| compound | case | functional | remark | result |
|---|---|---|---|---|
| gaseous Ru(CO)3(thf) | name: tricarbonyl(tetrahydrofuran)ruthenium | ωB97M-V//ωB97X-D3(BJ) | not checked against measurements | vertical ionisation energy (VIE) 7.30 eV; IE_ad 6.32 eV; vertical EA 0.20 eV; EA_ad 0.65 eV; E(neutral) − E(anion) at the anion's equilibrium geometry 1.74 eV |
| gaseous ZnH(OH) | name: hydrido(hydroxo)zinc | B2GP-PLYP-D3(BJ)//ωB97X-D3(BJ) | not checked against measurements | vertical ionisation energy (VIE) 11.00 eV; IE_ad 10.66 eV |
| gaseous SFCl | name: chlorofluorosulfur | PBE0-D3(BJ)//ωB97X-D3(BJ) | not checked against measurements | vertical ionisation energy (VIE) 9.73 eV; E(neutral) − E(anion) at the anion's equilibrium geometry 3.49 eV |
| gaseous PH2I | name: iodophosphine | PBE0-D3(BJ)//ωB97X-D3(BJ) | - | vertical ionisation energy (VIE) 9.24 eV |
| gaseous Ge(SH) | name: (sulfanyl)germanium | B2GP-PLYP-D3(BJ)//ωB97X-D3(BJ) | not checked against measurements | vertical ionisation energy (VIE) 7.35 eV; IE_ad 7.30 eV; vertical EA 0.74 eV; EA_ad 0.92 eV; E(neutral) − E(anion) at the anion's equilibrium geometry 1.04 eV |
| gaseous BH3(thf) | name: trihydrido(tetrahydrofuran)boron | r2SCAN-D4//ωB97X-D3(BJ) | not checked against measurements | vertical ionisation energy (VIE) 9.80 eV; IE_ad 8.33 eV |
| gaseous SiH3Cl | name: chlorosilane | r2SCAN-D4//ωB97X-D3(BJ) | this method's mean absolute error is over its lab check's limit | vertical ionisation energy (VIE) 11.29 eV |
| gaseous SnCp | name: (cyclopentadienyl)tin | r2SCAN-D4//ωB97X-D3(BJ) | not checked against measurements | vertical ionisation energy (VIE) 5.86 eV; IE_ad 5.21 eV; vertical EA 0.46 eV; adiabatic EA (anion rearranges during geometry optimization) 0.93 eV; vertical detachment energy (VDE) of the structurally rearranged anion 1.28 eV |
| gaseous SnMe2F2 | name: difluorodimethyltin | PBE0-D3(BJ)//ωB97X-D3(BJ) | not checked against measurements | vertical ionisation energy (VIE) 10.73 eV; IE_ad 10.02 eV; EA_ad 0.59 eV; E(neutral) − E(anion) at the anion's equilibrium geometry 2.43 eV |
| gaseous BH3(PMe3) | name: trihydrido(trimethylphosphine)boron | r2SCAN-D4//ωB97X-D3(BJ) | not checked against measurements | vertical ionisation energy (VIE) 9.65 eV; IE_ad 8.51 eV |
| gaseous BH(OH2) | name: aquahydridoboron | CCSD(T)//ωB97X-D3(BJ) | not checked against measurements; a structure keeps a stray imaginary mode; the neutral has a lower form | vertical ionisation energy (VIE) 7.19 eV; IE_ad 6.68 eV |
| gaseous InEtCl2 | name: dichloro(ethyl)indium | ωB97M-V//ωB97X-D3(BJ) | not checked against measurements | vertical ionisation energy (VIE) 10.27 eV; IE_ad 9.31 eV; vertical EA 0.13 eV; EA_ad 1.62 eV; E(neutral) − E(anion) at the anion's equilibrium geometry 2.62 eV |